DFT results

With SCAN0, we obtain for In2Ga2AlSb5 [C2221] (-0.5% biaxial strain in the (001) plane) a theoretical E_g (direct) of 1.196 eV.

Calculations on 4H-zinc selenide (P63mc configuration 2 prior to optimization) with HSE06 yield a theoretical E_g (direct) of 2.449 eV. Experimentally, ZnSe (zincblende, F-43m) has a band gap of 2.7 eV (298 K).

Calculations on GeSn₂S₃Se₃ [#146] with HSE06 yield a theoretical E_g (direct) of 1.666 eV.

Calculations on Ga₂Zn₃CdAg₂S₈ [#1] (under an applied pressure of 6 GPa) with r2SCAN yield a theoretical E_g (direct) of 2.255 eV.

With HSE06, we obtain for InHg₂CuS₄ [#8] (under biaxial strain of -1.2% in the (100) plane) a theoretical E_g (direct) of 0.670 eV.

With GW (G0W0@PBE), we obtain for TiSSe [#24] (under uniaxial strain of -1% in the [010] direction) a theoretical E_g (direct) of 2.619 eV.

With LAK, we obtain for GeSi₁₃ [#8] (under uniaxial strain of +1.6% in the [010] direction) a theoretical E_g (direct) of 1.327 eV.

With PBEsol, we obtain for In₃YLa₂S₆ [#12] (under biaxial strain of +2.25% in the (010) plane) a theoretical E_g (direct) of 1.511 eV.

With LDA, we obtain for Rb₂GeClBr₅ [#107] (under biaxial strain of +0.8% in the (001) plane) a theoretical E_g (direct) of 0.883 eV.

With HSE06+D3(BJ), we obtain for ZrSSe [#31] a theoretical E_g (direct) of 1.183 eV and a harmonic average of the effective mass of holes over crystal directions of 0.513 m₀.

With HSE06, we obtain for monteponite (cadmium oxide) (under biaxial strain of -1.6% in the (001) plane) (remark: doubtful) a theoretical E_g (direct) of 2.210 eV. As measured, unstrained CdO (rock salt, Fm-3m) has a smallest direct gap of 2.3 eV.

Calculations on C₅H₅ClIN [#11] with HISS+SOC yield a theoretical E_g (direct) of 3.224 eV.

Calculations on CoAsO₄ [#30] with evGW0@PBEsol yield a theoretical E_g (direct) of 2.247 eV.

With r²SCAN+rVV10+SOC, we obtain for K2Li2HfS4 [C2/m] (+1.12% shear strain between [010] and [001]) a theoretical E_g (direct) of 1.850 eV.

Calculations on double perovskite BiCuCs₂Cl₆ [#225] with PBEsol yield a theoretical E_g (direct) of 1.763 eV.

Calculations on 3C-silicon carbide (+2% biaxial strain in (111), no Poisson relaxation) with GW (G0W0@PBE) yield a theoretical E_g (direct) of 5.424 eV. Experimentally, unstrained SiC (3C, F-43m) has a smallest direct gap of 6.0 eV (298 K).